Simulation summary

tetragonal MnFe7 (space group I4/mmm) / PBEsol / lattice parameter a 3.942 Å / unit-cell edge length c 11.12 Å / crystal density 8.572 g cm⁻³ / avg. NN distance rNN 2.407 Å / shortest nearest-neighbor distance 2.404 Å
orthorhombic Ag2GeSeTe2 (space group Cmc21) / HSE06 / lattice parameter a 13.32 Å / cell parameter along the b axis 7.581 Å / unit-cell edge length c 7.017 Å / crystal density 5.834 g cm⁻³ / avg. NN distance rNN 2.561 Å / average distance between Ge and its 4 nearest neighbours 2.515 Å
orthorhombic RaHfS3 (space group Amm2) / PBEsol / lattice parameter a 4.971 Å / cell parameter along the b axis 7.030 Å / unit-cell edge length c 7.030 Å
Ni3Cu3S8 (space group R-3m) / r2SCAN / lattice parameter a 6.776 Å / unit-cell edge length c 16.58 Å
Ba2CaRuO6 (space group I4/m) / PBEsol (remark: not the ground state) / lattice parameter a 5.845 Å / unit-cell edge length c 8.310 Å
orthorhombic MnAu2 (space group Pnma) / r2SCAN / lattice parameter a 5.742 Å / cell parameter along the b axis 4.088 Å / unit-cell edge length c 8.626 Å
rhombohedral strontium digermanide (space group R-3m) / r2SCAN / lattice parameter a 4.114 Å / unit-cell edge length c 31.93 Å
tetragonal Sr2RuRhGe2 (space group P-4m2) / r2SCAN / lattice parameter a 4.305 Å / unit-cell edge length c 7.507 Å